DFT results

formula	symmetry	theory	spectral reflectance R(λ) at 450 nm [%]	spectral reflectance R(λ) at 550 nm [%]	spectral reflectance R(λ) at 633 nm [%]	spectral reflectance R(λ) at 650 nm [%]
Pt2 Y4 Zn5	P2/m, No. 10	r2SCAN	51	53	62	63
Mg6 N1 Si2	Fm-3m, No. 225	r2SCAN	61	54	57	55
Ge2 Nb1 Ni4	P42/mnm, No. 136	r2SCAN	49	52	56	56
ZrTi3Fe2	P4/mmm	r2SCAN	52	54	58	58